{"compound": "Tl₂TeBr₆", "space_group": "P4/mnc, #128", "method": "r2SCAN+rVV10", "dE_g/dP [meV/GPa]": -88.6, "calculated band gap volume deformation potential [eV]": 1.82, "calculated change in the smallest direct energy gap per unit volumetric strain [eV]": 1.38, "hydrostatic bulk modulus [GPa]": 20.6}
{"compound": "NaAu(SO₄)₂", "space_group": "P2₁/c, #14", "method": "r2SCAN", "dE_g/dP [meV/GPa]": -11.8, "calculated band gap volume deformation potential [eV]": 0.29, "calculated change in the smallest direct energy gap per unit volumetric strain [eV]": 0.20, "hydrostatic bulk modulus [GPa]": 24.3}
{"compound": "y-Y₂Si₂O₇", "method": "r2SCAN", "dE_g/dP [meV/GPa]": 23.0, "calculated band gap volume deformation potential [eV]": -2.89, "calculated change in the smallest direct energy gap per unit volumetric strain [eV]": -2.89, "hydrostatic bulk modulus [GPa]": 126, "lab value": "Y2Si2O7 (γ, P21/c): bulk modulus 112 GPa (ceramic)"}
{"compound": "Ba₂TiS₄", "space_group": "P2₁/m, #11", "method": "r2SCAN+rVV10", "dE_g/dP [meV/GPa]": -23.7, "calculated band gap volume deformation potential [eV]": 0.73, "calculated change in the smallest direct energy gap per unit volumetric strain [eV]": 0.45, "hydrostatic bulk modulus [GPa]": 30.9}
{"compound": "zinc-blende GeSi", "method": "r2SCAN", "dE_g/dP [meV/GPa]": -17.9, "calculated band gap volume deformation potential [eV]": 1.51, "calculated change in the smallest direct energy gap per unit volumetric strain [eV]": -11.0, "hydrostatic bulk modulus [GPa]": 84.4}
{"compound": "BaGeS₃", "space_group": "P2₁/c, #14", "method": "r2SCAN+rVV10", "dE_g/dP [meV/GPa]": -52.6, "calculated band gap volume deformation potential [eV]": 1.41, "calculated change in the smallest direct energy gap per unit volumetric strain [eV]": 1.20, "hydrostatic bulk modulus [GPa]": 26.8}
{"compound": "Sr₃CaTe₄", "space_group": "Cmmm, #65", "method": "r2SCAN+rVV10", "dE_g/dP [meV/GPa]": -68.8, "calculated band gap volume deformation potential [eV]": 2.60, "calculated change in the smallest direct energy gap per unit volumetric strain [eV]": 2.60, "hydrostatic bulk modulus [GPa]": 37.8}
{"compound": "BaCaCrF₇", "space_group": "P2/c, #13", "method": "r2SCAN+U", "dE_g/dP [meV/GPa]": 9.8, "calculated band gap volume deformation potential [eV]": -0.63, "calculated change in the smallest direct energy gap per unit volumetric strain [eV]": -0.62, "logarithmic derivative of the magnetic moment with respect to volume": 0.02, "hydrostatic bulk modulus [GPa]": 64.7}
{"compound": "C₁₈H₁₄CuN₈", "space_group": "P1̄, #2", "method": "r2SCAN+rVV10", "dE_g/dP [meV/GPa]": -96.3, "calculated band gap volume deformation potential [eV]": 0.80, "calculated change in the smallest direct energy gap per unit volumetric strain [eV]": 0.67, "hydrostatic bulk modulus [GPa]": 8.3}
{"compound": "Ca2MnNb2O8", "space_group": "C2/c", "method": "r2SCAN+U", "dE_g/dP [meV/GPa]": -43.8, "calculated band gap volume deformation potential [eV]": 4.99, "calculated change in the smallest direct energy gap per unit volumetric strain [eV]": 5.08, "logarithmic derivative of the magnetic moment with respect to volume": 0.12, "hydrostatic bulk modulus [GPa]": 114}
{"compound": "Ba₄Te₃F₂", "space_group": "C2/m, #12", "method": "r2SCAN+rVV10", "dE_g/dP [meV/GPa]": -44.6, "calculated band gap volume deformation potential [eV]": 1.56, "calculated change in the smallest direct energy gap per unit volumetric strain [eV]": 2.55, "hydrostatic bulk modulus [GPa]": 35.0}
{"compound": "Ta₂Si₂O₈(SO₄)", "space_group": "Cc, #9", "method": "r2SCAN", "dE_g/dP [meV/GPa]": 26.2, "calculated band gap volume deformation potential [eV]": -1.63, "calculated change in the smallest direct energy gap per unit volumetric strain [eV]": -1.59, "hydrostatic bulk modulus [GPa]": 62.1}